{"compound": "MnAlF5", "space_group": "Cmcm", "system": "Cu substituting for Mn, 1 in 6", "method": "r2SCAN meta-GGA", "length of lattice vector a [Å]": 3.581, "b lattice parameter [Å]": 9.819, "c lattice constant [Å]": 9.467, "doped-site bond distance d_avg, averaged over the 6 nearest neighbours [Å]": 2.092, "ΔV/V (per-atom volumes) [%]": -1.180}
{"compound": "trigonal SrMgAl4", "space_group": "P-3m1", "system": "Ag_Mg defect, 1/9 substitution", "method": "r2SCAN meta-GGA", "length of lattice vector a [Å]": 4.602, "c lattice constant [Å]": 7.305, "doped-site bond distance d_avg, averaged over the 12 nearest neighbours [Å]": 3.018, "ΔV/V (per-atom volumes) [%]": -0.616}
{"compound": "trigonal Sr3As2", "space_group": "P-3m1", "system": "Ge_As defect, 1/12 substitution", "method": "DFT (PBEsol)", "length of lattice vector a [Å]": 5.244, "c lattice constant [Å]": 6.670, "doped-site bond distance d_avg, averaged over the 8 nearest neighbours [Å]": 3.268, "ΔV/V (per-atom volumes) [%]": 0.174}
{"compound": "ScAlO3 perovskite", "space_group": "Pnma", "system": "Sr substituting for Sc, 1 in 8", "method": "r2SCAN meta-GGA", "length of lattice vector a [Å]": 5.254, "b lattice parameter [Å]": 7.265, "c lattice constant [Å]": 4.987, "doped-site bond distance d_avg, averaged over the 8 nearest neighbours [Å]": 2.460, "ΔV/V (per-atom volumes) [%]": 2.542}